At the r²SCAN level, bismuth substituting for selenium in Ba2Ag2SeTeF2 (P4mm) (1 in 4) shows a substitutional energy of 2.43 eV.
According to HSE06, a neutral Zr vacancy (site 2 of 3) in Zr6NbC7 (R-3m) (42-atom cell, from the pure elements) (remark: doubtful: it includes the strain energy of another functional's geometry) has an E_f of 9.11 eV.
According to LDA, the (110) surface of Ta8Rh (I4/mmm) (13.6 Å film) (remark: doubtful: it includes the strain energy of another functional's geometry) has a specific surface energy of 3.18 J m-2.
At the MEAM (force field) level, the (001) surface plane of NiPt (I41/amd) (5.7 Å film) shows a specific surface energy of 2.14 J m-2.
According to MS1, a neutral P vacancy in LaPSe (Pnma) (24-atom cell) has a calculated occupied-unoccupied gap of 0.180 eV.
According to rVV10, WTiMo2S8 (P3m1) has a density of electronic states g(E) within roughly 0.4 eV on either side of the Fermi level of 0.165 states/eV per atom.
According to PBEsol, neutral lithium at an interstitial site in CuMnFe4O8 (F-43m) (28-atom cell) has a density of electronic states g(E) within roughly 0.4 eV on either side of the Fermi level of 0.728 states/eV per atom, a spin polarisation of the electronic states near the Fermi level of -73.57 %, a M_tot per cell of 19 μ_B and a largest local spin magnetic moment μ_spin of 3.549 μ_B.
According to LDA, a neutral antimony vacancy defect (site 2 of 3) in In3Al4P4Sb3 (R3m) (42-atom cell) has a density of electronic states g(E) within roughly 0.4 eV on either side of the Fermi level of 0.131 states/eV per atom.